formula & space group & method & remark & formation energy [eV per atom] & experiment \\
\hline
PbZnSe2 & P-6m2 & DFT (PBE) & doubtful: it includes the strain energy of another functional's geometry & -0.42 & - \\
L12 Cu3Au & - & DFT (PBEsol) & - & -0.02 & formation enthalpy -26.8 kJ/mol (L12) \\